Simulation summary

compound  symmetry  case  theory  remark  substitution energy [eV]
NaHF$_{2}$  Pnnm  Hg substitutional on Na (HgNa), 1 in 8  DFT (PBEsol)  -  4.69
Cs$_{3}$LaI$_{6}$  P4$_{2}$/m  Sr substitutional on La (SrLa), 1 in 4  SevenNet-0 (machine-learned potential)  -  0.50
Ga$_{3}$N$_{2}$As  P6$_{3}$mc  Mn substitutional on Ga (MnGa) (next to 4 N), 1 in 24  DFT (LDA)  doubtful: it includes the strain energy of another functional's geometry  1.10
SrZnC2N4  P21/m  O substituting for N (site 2 of 3), 1 in 16  hybrid DFT (HSE06)  -  -0.73